crystal  space group  method  total magnetic moment per atom [Bohr magnetons per atom]
AgInSn2S6  #15  r2SCAN meta-GGA  0.00